First-principles data

Al4InAs4Sb in R3m by optB86b-vdW (remark: doubtful: it includes the strain energy of another functional's geometry) → energy of formation -0.33 eV per atom
Cu3MoTi4 in P4/mmm, fixed Ti4MoRu3 cell by DFT-PBEsol → density of states within about 0.2 eV of the Fermi level 1.051 states/eV per atom, spin polarisation near the Fermi level 3.26 %, largest spin moment on one atom 0.559 μB